DFT results

According to GGA-PBEsol, monoclinic ZrTiSiGe (Pm) has a shortest Ge nearest-neighbour distance of 2.653 angstrom and a largest Ge–ligand distance in the first coordination shell of 3.314 angstrom.
At the r²SCAN level, monoclinic TiSn3S4Se4 (Cm) (uniaxial [100] strain of -1.5%) shows a calculated band gap of 0.29 eV.
According to PBE+D3(BJ), WMoO4 (P-6m2) has a cell volume per atom of 11.5 Å³ per atom.
At the r2SCAN+D3(BJ) level, trigonal Cu2InGaO4 (P-3m1) shows a cell volume per atom of 12.1 Å³ per atom.